Computed values

* CaSrB2O5 in Pbca: r2SCAN meta-GGA mean Bader charge (Sr) 1.67 e, mean Bader charge (Ca) 1.62 e, mean Bader charge (B) 2.41 e, mean Bader charge (O) -1.62 e
* Mg2Sr2Ba in P4/mbm: r2SCAN meta-GGA mean Bader charge (Ba) 0.57 e, mean Bader charge (Sr) 1.12 e, mean Bader charge (Mg) -1.41 e
* RhNi5Sc6 in Cmmm: r2SCAN meta-GGA mean Bader charge (Sc) 1.50 e, mean Bader charge (Ni) -1.43 e, mean Bader charge (Rh) -1.84 e
* NpNa2I6 in R-3: r2SCAN+rVV10 mean Bader charge (Na) 0.86 e, mean Bader charge (Np) 1.91 e, mean Bader charge (I) -0.61 e
* PdP3 in Im-3: r2SCAN meta-GGA mean Bader charge (Pd) 0.03 e, mean Bader charge (P) -0.01 e
* Zr3TiZn8 in R3m: r2SCAN meta-GGA mean Bader charge (Zr) 1.15 e, mean Bader charge (Ti) 0.98 e, mean Bader charge (Zn) -0.55 e
* Au2Pd8Ta in C2/m: r2SCAN meta-GGA mean Bader charge (Ta) 1.71 e, mean Bader charge (Pd) -0.17 e, mean Bader charge (Au) -0.17 e
* PtRb2I4 in I4/mmm: r2SCAN+rVV10 mean Bader charge (Rb) 0.83 e, mean Bader charge (Pt) -0.04 e, mean Bader charge (I) -0.41 e
* Co3V4Nb2C3 in C2/c: r2SCAN meta-GGA mean Bader charge (Nb) 1.34 e, mean Bader charge (V) 1.21 e, mean Bader charge (Co) -0.75 e, mean Bader charge (C) -1.75 e
* half-Heusler PdTiSb: r2SCAN meta-GGA mean Bader charge (Ti) 1.41 e, mean Bader charge (Pd) -1.09 e, mean Bader charge (Sb) -0.32 e
* AgCoLa in Pmma: r2SCAN meta-GGA mean Bader charge (La) 1.43 e, mean Bader charge (Co) -0.75 e, mean Bader charge (Ag) -0.68 e
* La4IrGe3 in Pmm2: r2SCAN meta-GGA mean Bader charge (La) 1.31 e, mean Bader charge (Ir) -1.70 e, mean Bader charge (Ge) -1.18 e
* tetragonal W2GdNaO8 in I-4: r2SCAN meta-GGA mean Bader charge (Na) 0.90 e, mean Bader charge (Gd) 2.29 e, mean Bader charge (W) 3.00 e, mean Bader charge (O) -1.15 e
* InCd3Ba2 in Cm: r2SCAN meta-GGA mean Bader charge (Ba) 1.19 e, mean Bader charge (Cd) -0.55 e, mean Bader charge (In) -0.72 e
* Ru3MgSi2 in P4/mmm: r2SCAN meta-GGA mean Bader charge (Mg) 1.58 e, mean Bader charge (Ru) -1.10 e, mean Bader charge (Si) 0.86 e
* Sn2P in Cmcm: r2SCAN meta-GGA mean Bader charge (Sn) 0.48 e, mean Bader charge (P) -0.97 e
* CrP4 in C2/c: r2SCAN meta-GGA mean Bader charge (Cr) 0.93 e, mean Bader charge (P) -0.23 e
* Pt3NiTe8 in C2/m: r2SCAN+rVV10 mean Bader charge (Ni) 0.14 e, mean Bader charge (Pt) -0.45 e, mean Bader charge (Te) 0.15 e
* Li7USe6 in R3: r2SCAN meta-GGA mean Bader charge (Li) 0.88 e, mean Bader charge (U) 2.03 e, mean Bader charge (Se) -1.37 e
* AuRh3Y2Ge4 in P-4m2: r2SCAN meta-GGA mean Bader charge (Y) 1.79 e, mean Bader charge (Rh) -0.95 e, mean Bader charge (Au) -0.80 e, mean Bader charge (Ge) 0.02 e
* AuPt2V in P4/mmm: r2SCAN meta-GGA mean Bader charge (V) 1.29 e, mean Bader charge (Pt) -0.61 e, mean Bader charge (Au) -0.06 e
* Zr2NiPt9 in P4/mmm: r2SCAN meta-GGA mean Bader charge (Zr) 1.95 e, mean Bader charge (Ni) 0.61 e, mean Bader charge (Pt) -0.50 e
* Fr2B2S5 in Cmcm: r2SCAN+rVV10 mean Bader charge (Fr) 0.84 e, mean Bader charge (B) 1.76 e, mean Bader charge (S) -1.04 e
* Sc6Au5Ga in Cmmm: r2SCAN meta-GGA mean Bader charge (Sc) 1.62 e, mean Bader charge (Au) -1.74 e, mean Bader charge (Ga) -1.05 e